Calculated properties

Q: What does optB88-vdW//rev-vdW-DF2 give for the reaction Ti(N(CH3)2)3Cp(g) + [AlCl3]2(g) + 3 H2(g) → TiAl(s) + AlCp(g) + 3/2 HN(CH3)2(g) + 3/2 CH3NCH2(g) + 6 HCl(g) (remark: this method missed its lab check, putting depositions too far uphill)?
A: The reaction energy (electronic) is 11.96 eV, the ΔG_rxn (200 °C, each gas at 1 bar) is 8.03 eV, the ΔG_rxn (300 °C, each gas at 1 bar) is 7.26 eV and the ΔG_rxn (400 °C, each gas at 1 bar) is 6.50 eV.

Q: What does optB88-vdW//rev-vdW-DF2 give for the reaction Rh(acac)3(g) + 15/16 Si2H6(g) → Rh(s) + 15/8 SiH3OC(CH3)(CHC(CH3)(O))(g) + 9/8 CHCOH(g) + 1.406 C2H4(g) + 9/16 CO2(g) (acac: acetylacetonate) (remark: this method missed its lab check, putting depositions too far uphill)?
A: The reaction energy (electronic) is 3.54 eV, the ΔG_rxn (200 °C, each gas at 1 bar) is 0.75 eV, the ΔG_rxn (300 °C, each gas at 1 bar) is 0.22 eV and the ΔG_rxn (400 °C, each gas at 1 bar) is -0.30 eV.

Task: estimate the RPBE//rev-vdW-DF2 result for the reaction TiF4 (gas) + 16/3 SiH4 (gas) → TiSi2 (solid) + 1/3 SiHF3 (gas) + 3 SiH3F (gas) + 6 H2 (gas) (remark: this method missed its lab check, putting depositions too far uphill).
Answer: reaction energy (electronic) 0.01 eV, ΔG_rxn (200 °C, each gas at 1 bar) -1.57 eV, ΔG_rxn (300 °C, each gas at 1 bar) -1.87 eV and ΔG_rxn (400 °C, each gas at 1 bar) -2.19 eV

Task: estimate the optB88-vdW//rev-vdW-DF2 result for the reaction 1/3 AlH3(N(CH3)3)(g) + 1/4 [CuCl]4(g) → Cu(s) + 1/3 AlCl3(g) + 1/3 N(CH3)3(g) + 1/2 H2(g) (remark: this method missed its lab check, putting depositions too far uphill).
Answer: reaction energy (electronic) -1.09 eV, ΔG_rxn (200 °C, each gas at 1 bar) -1.39 eV, ΔG_rxn (300 °C, each gas at 1 bar) -1.45 eV and ΔG_rxn (400 °C, each gas at 1 bar) -1.51 eV

Q: What does optB88-vdW//rev-vdW-DF2 give for the reaction NiCp(NO)(g) + HCHO(g) → Ni(s) + 5/2 C2H2(g) + CO(g) + H2(g) + NO(g) (remark: this method missed its lab check, putting depositions too far uphill)?
A: The reaction energy (electronic) is 6.41 eV, the ΔG_rxn (200 °C, each gas at 1 bar) is 3.38 eV, the ΔG_rxn (300 °C, each gas at 1 bar) is 2.84 eV and the ΔG_rxn (400 °C, each gas at 1 bar) is 2.29 eV.

Task: estimate the rev-vdW-DF2 result for the reaction ZrCl4(g) + 13/6 [AlI3]2(g) + 13/2 H2(g) → ZrAl3(s) + 4/3 AlCl3(g) + 13 HI(g) (remark: this method missed its lab check, putting depositions too far uphill).
Answer: reaction energy (electronic) 13.47 eV, ΔG_rxn (200 °C, each gas at 1 bar) 9.73 eV, ΔG_rxn (300 °C, each gas at 1 bar) 9.05 eV and ΔG_rxn (400 °C, each gas at 1 bar) 8.38 eV

Task: estimate the rev-vdW-DF2 result for the reaction Ir(CH2CHCHCH2)Cp(g) + 1/2 CH3CH2OH(g) → Ir(s) + CpH(g) + CH2CHCHCH2(g) + 1/2 CH3CHO(g) (remark: this method missed its lab check, putting depositions too far uphill).
Answer: reaction energy (electronic) -0.19 eV, ΔG_rxn (200 °C, each gas at 1 bar) -1.20 eV, ΔG_rxn (300 °C, each gas at 1 bar) -1.39 eV and ΔG_rxn (400 °C, each gas at 1 bar) -1.58 eV

Task: estimate the RPBE//rev-vdW-DF2 result for the deposition of solid Pt by Pt(CH3)2(CO)2(g) + O2(g) → Pt(s) + 4 CO(g) + 3 H2(g) (remark: this method missed its lab check, putting depositions too far uphill).
Answer: reaction energy (electronic) 0.02 eV, ΔG_rxn (200 °C, each gas at 1 bar) -3.71 eV, ΔG_rxn (300 °C, each gas at 1 bar) -4.34 eV and ΔG_rxn (400 °C, each gas at 1 bar) -4.97 eV

Task: estimate the rev-vdW-DF2 result for the reaction Ru(CH2CHCHCH2)(PhEt)(g) + 4 CH3CH(CH3)OH(g) → Ru(s) + 4 CH3C(CH3)O(g) + 6 C2H4(g) (PhEt: ethylbenzene) (remark: this method missed its lab check, putting depositions too far uphill).
Answer: reaction energy (electronic) 3.98 eV, ΔG_rxn (200 °C, each gas at 1 bar) -0.96 eV, ΔG_rxn (300 °C, each gas at 1 bar) -1.87 eV and ΔG_rxn (400 °C, each gas at 1 bar) -2.77 eV

Q: What does RPBE//rev-vdW-DF2 give for HfI4(g) + 2 Si2H6(g) → HfSi2(s) + 2 SiI2(g) + 6 H2(g) (remark: this method missed its lab check, putting depositions too far uphill)?
A: The reaction energy (electronic) is 3.08 eV, the ΔG_rxn (200 °C, each gas at 1 bar) is 0.10 eV, the ΔG_rxn (300 °C, each gas at 1 bar) is -0.45 eV and the ΔG_rxn (400 °C, each gas at 1 bar) is -1.02 eV.

Task: estimate the optB88-vdW//rev-vdW-DF2 result for the reaction 19/2 HfSi(s) + HfCpCl3(g) → 19/4 HfSi2(s) + 5 HfC(s) + 3/4 HfCl4(g) + 5/2 H2(g) (remark: this method missed its lab check, putting depositions too far uphill).
Answer: reaction energy (electronic) -2.90 eV, ΔG_rxn (200 °C, each gas at 1 bar) -4.80 eV, ΔG_rxn (300 °C, each gas at 1 bar) -5.04 eV and ΔG_rxn (400 °C, each gas at 1 bar) -5.30 eV

Task: estimate the rev-vdW-DF2 result for the reaction 3 Al(CH3CH(CH2)CH3)3(g) + Cu(acac)2(g) → CuAl(s) + 2 Al(CH3CH(CH2)CH3)2(acac)(g) + 5 CH3C(CH2)CH3(g) + 5/2 H2(g) (acac: acetylacetonate) (remark: this method missed its lab check, putting depositions too far uphill).
Answer: reaction energy (electronic) -2.16 eV, ΔG_rxn (200 °C, each gas at 1 bar) -6.48 eV, ΔG_rxn (300 °C, each gas at 1 bar) -7.24 eV and ΔG_rxn (400 °C, each gas at 1 bar) -8.00 eV